First-principles data

When Tb₂Rh₄In₃ in Cmce, No. 64 is calculated with DFT (r2SCAN), the resistivity ρ at 300 K is 69.7 μΩ-cm.